* clean m-HfO$_2$(001), C atom (in C4H13N2Si; bonded to 3 H and N; one of 4 alike) of reacted SiH(NMe2)3 (split into C4H13N2Si (on Hf and O) and C2H6N (on Hf)), adsorbed at an areal density of 0.95/nm²: r2SCAN+rVV10 (remark: the surface is metastable, as it has a lower form; other products may be lower) shortest C–H bond length 1.09 angstrom, largest bonded C–H distance 1.10 angstrom, d_C-N 1.45 angstrom, height along the surface normal, measured from the adsorbate-free slab's topmost heavy atom 3.3 angstrom
* ZnBr$_2$ (CdI$_2$ type) on SnS$_2$ as a parallel bilayer in the laterally shifted AbC BcA stacking, registry given bottom first, anions in caps, strained to a shared lattice constant a: r2SCAN+rVV10 (remark: not checked against measurements) valence band edge relative to the vacuum level above the top surface (at 0.32 of the distance from Γ to M) -7.094 eV, layer 1 contribution to the VBM (layers counted from the bottom) 95 %, layer 2 contribution to the VBM (layers counted from the bottom) 5 %, CB edge position (M point) vs. top vacuum level -5.154 eV, CBM weight on layer 1 from the bottom 99 %, CBM weight on layer 2 from the bottom 1 %
* Mo$_3$Al (Pm$\bar{3}$n), osmium diffusion via vacancies, substituting for Mo, as a complex with a vacant Mo site: PBEsol on r2SCAN geometries (remark: the same calculation in r2SCAN missed its lab check; an upper bound) Q at fixed vacancy concentration 3.13 eV
* amorphous In-Ga-Zn oxide (In:Ga:Zn = 1:4:1), In atom (bonded to 6 O; 3.80 Å from the defect) at an O vacancy holding one H (charge +1; as H on metal; the missing O was bonded to 1 In, 2 Ga and 1 Zn; nearest metals Ga at 1.8 Å, In at 2.3 Å, Ga at 2.8 Å, Zn at 2.9 Å and Zn at 3.2 Å): LAK on r2SCAN geometries (remark: such values missed their lab check, which had only other elements; a learned potential made the glass) C_Q(¹¹⁵In) 194 MHz
* zinc-blende SiC, H$_\text{i}$-C$_\text{Si}$, 3C polytype, charge +1, C3v symmetry, local vibrational mode: the highest of 4, mainly a stretch of C-H: HSE06 at r2SCAN's lattice harmonic frequency calculated in the 90-atom host supercell with one k-point 3109 cm-1
* (2×1)-reconstructed Si$_{0.5}$Ge$_{0.5}$(100) surface with every dimer atom capped by a single H, recoil ejection of H from the surface, H on top of the slab with 1 H-Ge bond to the surface, kicked 25° off the outward normal along a random unobstructed azimuth, 1.22 nm² lateral cell, 0 K: r2SCAN molecular dynamics (remark: not checked against measurements; from the kinematics of one elastic head-on hit from behind, so not a sputtering threshold) minimum He ion energy needed to transfer the threshold recoil energy 5.21 eV, minimum Ne ion energy needed to transfer the threshold recoil energy 18.5 eV, minimum Ar ion energy needed to transfer the threshold recoil energy 34.9 eV, minimum Kr ion energy needed to transfer the threshold recoil energy 71.3 eV, minimum Xe ion energy needed to transfer the threshold recoil energy 111 eV, electron beam energy at the knock-on threshold 1.54 keV
* (101) surface of α-cristobalite SiO$_2$ with 4.9 Q³ silanols per nm², reaction O-Al(OH)(OiPr)* + H2O → O-Al(OH)2* + iPrOH (co-reactant's ligand exchange; following O-H* + AlMe2(OiPr) → O-AlMe(OiPr)* + CH4 and then O-AlMe(OiPr)* + H2O → O-Al(OH)(OiPr)* + CH4; the grafted Al is bonded to one O and one OH of the surface), simulation box cross-sectional area: 1.63 nm2: r2SCAN+rVV10 (remark: charges from the smooth valence density) net Bader charge of the reacting Al at the TS 2.48 e
* cubic Y2O3 (Ia-3), Ge on Y's site next to a vacancy of Y, charge -1, spin 1/2, on the Y site with 6 O at a mean 2.28 Å and the Y site with 6 O at a mean 2.28 Å, about C1 symmetry, nucleus: O with 4 Y at 2.20 to 2.33 Å, 2.89 Å from the atom with the most spin: PBEsol on HSE06 geometries (remark: this charge is never the stable one) Fermi contact hyperfine coupling a$_{iso}$ of ¹⁷O -6.15 MHz, anisotropic part b of the ¹⁷O hyperfine interaction (A∥ = a$_{iso}$ + 2b) -8.29 MHz, ¹⁷O quadrupole coupling constant 0.89 MHz, spin density integrated over the atom's Voronoi cell 0.051 electrons
* Sn substituting for Al at the coincidence interface of Al-terminated θ-CuAl2(001) with two sheets of graphene, most stable site, solute coverage 1 atom/1.08 nm², coincidence of 3:20 surface cells, twist angle 15°, in-plane strain in graphene of 3.5% and -0.4%: r2SCAN+rVV10 (remark: an idealized interface, with no sites tried inside the graphene) shortest Sn–Cu interatomic distance involving the solute 2.63 angstrom, shortest Sn–Al interatomic distance involving the solute 2.77 angstrom, shortest Sn–C interatomic distance involving the solute 3.32 angstrom, Bader partial charge of the Sn impurity atom -0.12 e, Voronoi polyhedral volume of the Sn solute atom 22.8 Å³
* PtAl2 (Fm-3m), Hf migration by the vacancy mechanism, on Al's site, paired with a vacancy of Al: optB86b-vdW on r2SCAN geometries (remark: the same calculation in r2SCAN missed its lab check) Q at fixed vacancy concentration 0.80 eV
* Sc(N(CH$_3$)$_2$)3 + CH$_3$ → Sc(CH$_3$NCH$_2$)(N(CH$_3$)$_2$)2 + CH$_4$ in the gas phase: ωB97X-D3(BJ) ΔS$_{rxn}$ at 298 K and 1 bar 4.9 J/(mol K), change in zero-point energy on reaction 5.7 kJ/mol
* non-crystalline LaAlO$_3$, reaction Al-O + NH3 → Al-NH2 + H-O of one molecule with one Al-O bond, final state for a typical Al–O bond (1.79 Å), Al coordinated by 4 O, leaving O coordinated by 2 Al and 1 La, angles to the bond 93° and 126°: r2SCAN+rVV10 (remark: a learned potential made the glass; other bonds change too; the attacked bond doesn't fully break) q$_{Bader}$(attacked Al) 2.49 e, leaving O Bader charge -1.57 e, Bader charge on the N atom of the molecule -1.60 e, partial charge (Bader) on the transferred H 0.64 e